Calculated properties

Calculations on a C dopant on an O site in MgO (magnesium oxide) (ground-state configuration in each charge state) with DFT-HSE06 (remark: the supercell may bias an open shell's anisotropy; not checked against measurements) yield a ΔE<sub>f</sub> (q = 0) at a hydrostatic volume change ΔV/V<sub>0</sub> = -1.5% of 108 meV, a ΔE<sub>f</sub> (q = 0) at a hydrostatic volume change ΔV/V<sub>0</sub> = +1.5% of -105 meV, a strain-induced change in formation energy of the defect in charge state 0, most favourable orientation, (001) biaxial strain of -2% of 210 meV, a strain-induced change in formation energy of the defect in charge state 0, most favourable orientation, (001) biaxial strain of +2% of -179 meV, an E<sub>form</sub>(ε = -1%) − E<sub>form</sub>(ε = 0), uniaxial σ ∥ [110], q = 0, lowest-energy orientation of 19 meV and an E<sub>form</sub>(ε = +1%) − E<sub>form</sub>(ε = 0), uniaxial σ ∥ [110], q = 0, lowest-energy orientation of -71 meV.
Calculations on gaseous ScCl3(OMe2) (name: trichloro(dimethyl ether)scandium) with ωB97M-V//ωB97X-D3(BJ) yield a Cl 3p contribution to the orbital from which the electron is removed in vertical ionisation of 100 % and a r<sub>rms</sub> (ionized orbital, vertical ionization) of 2.5 Å.
With PBEsol Born charges, we obtain for the cell's unreacted Si-H bonds (9, held in place) around the step Si2H5* → SiH* + SiH4(g) (at two bonded surface atoms (Si-Si2H5 and Si-H)) on otherwise H-terminated Si(110) (1.3 nm² supercell) (remark: not checked against measurements; rough, from few k-points) a total IR intensity of their stretching modes before the reaction step (electric field normal to the surface) of 51 km/mol.
Calculations on lone antimony atom on a free-standing one-layer InSe membrane with one missing Se atom in the top face with rev-vdW-DF2 on r2SCAN+rVV10 geometries (remark: the same calculation in r2SCAN+rVV10 missed its lab check; may not be converged) yield an E<sub>ads</sub> at the most favorable site, referenced to the isolated atom, positive for binding of 2.69 eV, a transition-state energy relative to the isolated atom, for passage through the sheet of -0.06 eV, a most favourable site energy, adatom on the perfect sheet taken as zero of -2.38 eV and an E<sub>TS</sub> for penetration vs. adatom on the pristine sheet of 0.26 eV.
With B2GP-PLYP-D3(BJ)//ωB97X-D3(BJ), we obtain for the gas-phase dissociation TaCl4(NH2) → TaCl4 + NH2 (remark: not checked against measurements) a bond dissociation energy D_0 of 3.73 eV.
Calculations on a Zr vacancy in monoclinic zirconia (charge -3, spin 1/2, about C1 symmetry, nucleus: Zr with 7 O at 1.96 to 2.32 Å, 4.68 Å from the atom with the most spin) with PBEsol on HSE06 geometries (remark: this charge is never the stable one) yield a ⁹¹Zr quadrupole coupling constant C<sub>Q</sub> of -39.7 MHz and a ∫(ρ↑ − ρ↓) dV over the atom's Voronoi cell of 0.001 electrons.
With DFT-PBEsol, we obtain for an isolated Cu adatom on Ta(110) with 25% Ga in the top layer (remark: the same calculation in r2SCAN+rVV10 missed its lab check on metal adatoms; the added element's arrangement is assumed) an E<sub>ad</sub>, free-atom reference (negative for exothermic adsorption) of -3.819 eV.
With DFT-r2SCAN, we obtain for an O atom (bonded to 4 In; 2.69 Å from the defect) at an O vacancy (charge 0; the missing O was bonded to 3 In; nearest metals In at 1.7 Å, In at 2.1 Å, In at 2.1 Å, In at 3.1 Å and In at 3.6 Å) in non-crystalline In–Ga–Zn oxide with [In]:[Ga]:[Zn] = 10:1:1 (remark: such values missed their lab check; a learned potential made the glass) an electric quadrupole coupling constant C_Q of the O-17 nucleus of 2.85 MHz and an EFG asymmetry parameter η of 0.27.
With TASK, we obtain for a Ga dangling bond (backed by three N) near the interface of Si3N4 on the polar faces of GaN (0.6 Å into the GaN from interface 1, the Ga face, (0001), of GaN against Si3N4) (remark: one site in one model; the same calculation in HSE06 failed its lab check on Si and SiC) an E(+1/0) − E<sub>V</sub>, with E<sub>V</sub> of GaN of 2.06 eV and an E(0/-1) − E<sub>V</sub>, with E<sub>V</sub> of GaN of 2.82 eV.
Calculations on the [Pt(CH<sub>3</sub>N<sub>5</sub>)(OH)(H<sub>2</sub>O)<sub>2</sub>]⁺ cation in water (square planar, singlet, ligand bound by 1 ring N, protonated at ring N; ligand, in any protonation state: 5-aminotetrazolate) with ωB97M-V/SMD//B3LYP-D4 with no outer waters yield a Wiberg bond index (WBI) for Pt–N(ligand ring) of 0.49, a Wiberg bond index (WBI) between Pt and the hydroxo ligand of 0.55, a smallest Pt–O(water) Wiberg bond index (WBI) of 0.29 and a maximum Pt–OH₂ Wiberg bond index of 0.30.
Calculations on a W dopant on an Y site in rhombohedral yttrium oxyfluoride (R-3m) with r2SCAN with HSE06 band edges (remark: spin-orbit coupling matters here, and is left out; less sure for a partly filled d or f shell; a charge may not be stable; the carriers may be the host's own; the host's gap may be too narrow) yield a (3-/2-) thermodynamic transition level above the valence band edge of 6.54 eV and a (3-/2-) thermodynamic transition level below the conduction band edge of 0.10 eV.
Calculations on the reaction H2* → 2 H* on Ru(0001) precovered with 1.9 PhEt per nm² (1.59 nm² cell, PhEt: ethylbenzene) with r2SCAN+rVV10//rev-vdW-DF2 (remark: the same calculation in rev-vdW-DF2 missed its lab check on clean surfaces' barriers; the clean surface's cell may differ in width) yield a transition-state destabilization relative to the clean surface, both energies referenced to the gas (positive = less stable) of 0.15 eV.
With r2SCAN-D4//ωB97X-D3(BJ), we obtain for the gas-phase dissociation SiCl3(NHtBu) → SiCl2(NHtBu) + Cl (remark: not checked against measurements) a bond dissociation energy D_0 of 4.62 eV.
Calculations on V_O near the a-SiO<sub>2</sub>/a-InGaZnO<sub>4</sub> interface, model 2 (mixed Ga/In/Zn coordination (1/1/1), 2.3 Å inside a-InGaZnO<sub>4</sub> from interface 1, E<sub>F</sub> at the top of the a-InGaZnO<sub>4</sub> valence band, μ set by molecular O<sub>2</sub>) with DFT-HSE06 (remark: one site in one model; the defect moves or rebonds away from this site; not converged with the cell's size; an unsure charge correction; a lower structure may be missing; not checked against measurements) yield a formation energy (q = +2) of -2.72 eV.
Calculations on a Zn atom (bonded to 4 O; 2.59 Å from the defect) at interstitial H (charge -1; as a hydroxyl; nearest metals In at 2.6 Å, Zn at 2.6 Å, Ga at 2.7 Å, Ga at 2.8 Å and In at 3.0 Å) in non-crystalline InGaZnO<sub>4</sub> with LAK on r2SCAN geometries (remark: such values missed their lab check; a learned potential made the glass; metals trap two of the electrons, and in HSE06 such forms are almost never as stable as charge +1; includes a lasting rearrangement of the glass) yield a ⁶⁷Zn NMR quadrupolar coupling parameter C_Q of 14.1 MHz.
With rev-vdW-DF2, we obtain for the reaction B2* → 2 B* on Ni-terminated δ-Ni2Si(100) (axes b < a < c) (remark: this method missed its lab check; the saddle has no imaginary mode on a rigid slab; the surface itself rearranges) a forward activation barrier from the adsorbed reactant of 0.41 eV.
With PBEsol ΔSCF on r2SCAN+rVV10 geometries, we obtain for a Si atom (in H2ISi; bonded to 2 H and I, and to O of the surface) of the adsorbed product of the step O-H* + SiH2I2 → O-SiH2I* + HI on OH-terminated amorphous SiO<sub>2</sub> (4.1 OH nm⁻²) (adsorbate coverage of 0.69 per nm²) (remark: not checked against measurements; one small patch, and a learned potential made the glass; the surface is metastable, as it has a lower form; the product may have lower forms) a Si 2p3/2 core-level shift relative to Si bonded to 2 H and 2 I in gas-phase SiH<sub>2</sub>I<sub>2</sub> of -0.13 eV.
Calculations on P42/nmc Hf<sub>0.5</sub>Zr<sub>0.5</sub>O<sub>2</sub> containing 3.12 cation% La, 3.12 cation% Sc and compensating vacancies on 1.56% of O sites (no applied stress, one SQS realization with cell contents Hf<sub>15</sub>Zr<sub>15</sub>LaScO<sub>63</sub>) with DFT-HSE06 (remark: not checked against measurements; the tetragonal cell is distorted, and is tetragonal only on average) yield a calculated E<sub>gap</sub> (counting any defect levels) of 5.76 eV.
Calculations on the entrance-channel complex for gas-phase formation of Nb(SiCl<sub>2</sub>F)F<sub>4</sub> from NbF<sub>5</sub> and SiCl<sub>2</sub> by insertion (singlet spin state) with ωB97M-V//ωB97X-D3(BJ) (remark: not checked against measurements) yield a H − H(separated reactants) at 298 K of -63.3 kJ/mol.
With r2SCAN with semicore states, we obtain for an O atom (bonded to 2 In and 2 Zn at 1.98 to 2.24 Å) in non-crystalline In–Ga–Zn oxide with [In]:[Ga]:[Zn] = 5:1:3 (melt-quench model no. 4, without defects) (remark: such values missed their lab check; a learned potential made the glass; the sign means little, as η is near 1) an electric quadrupole coupling constant C_Q of the O-17 nucleus of 1.55 MHz.
Calculations on an isolated system of one neutral titanium atom and one neutral cadmium atom (state: lowest found, energy reference: free atoms) with scalar-relativistic MP2 (remark: not checked against measurements) yield a potential energy of interaction with the atoms 0.3 Å apart of 7063.0 eV, a potential energy of interaction with the atoms 0.35 Å apart of 4751.5 eV, a potential energy of interaction with the atoms 0.4 Å apart of 3327.5 eV, a potential energy of interaction with the atoms 0.45 Å apart of 2403.2 eV, a potential energy of interaction with the atoms 0.5 Å apart of 1784.4 eV and a potential energy of interaction with the atoms 0.6 Å apart of 1014.5 eV.
Calculations on cleavage through a sheet of Cu on Co sites in the (0001) plane of Co (P63/mmc) (4.78 Cu per nm² or 1 per 4 primitive cells of the plane, neutral cell, cut between atomic planes 1.98 Å apart, with Cu on the relaxed surface after cleaving) with DFT-PBEsol yield a work function Φ (of the face with Cu) of 5.07 eV.
With binary-encounter-Bethe (BEB) theory on Hartree-Fock orbitals with an ωB97M-V threshold, we obtain for gaseous LuF2 (name: lutetium difluoride) (remark: not checked against measurements; Hartree-Fock's electronic state may differ from DFT's) a peak total electron-impact ionisation cross-section of 5.91 Å² and an electron energy at the ionization cross section maximum of 104 eV.
With ωB97M-V//ωB97X-D3(BJ), we obtain for the reactant complex of the gas-phase oxidative addition Ru(C2H5)Cp(CO) + SiH2Cl2 → Ru(SiH2Cl)(C2H5)CpCl(CO) (singlet spin state) (remark: not checked against measurements) a H − H(separated reactants) at 298 K of -114.2 kJ/mol.